According to r²SCAN, CrFe2B4 (space group Immm) has a mean atoms-in-molecules (AIM) charge on Cr of 1.12 e, a mean atoms-in-molecules (AIM) charge on Fe of 0.49 e and a mean atoms-in-molecules (AIM) charge on B of -0.52 e.